First-principles data

Task: estimate the optB88-vdW//rev-vdW-DF2 result for the reaction MoCp(CO)(NO)* → Mo(CO)(NO)* + (Cp)* on Mo(321) (remark: the same calculation in rev-vdW-DF2 missed its lab check; the barrier may be too low, as DFT didn't follow the whole path; the saddle is mainly another motion than the bond's breaking).
Answer: reaction barrier measured from the adsorbed reactant 0.31 eV

Q: What does RPBE//rev-vdW-DF2 give for the elementary step CH₃C(C)C(C)CH₃* + * → CH₃C(C)CCH₃* + C* on Ru(0001)?
A: The reaction barrier measured from the adsorbed reactant is 1.36 eV.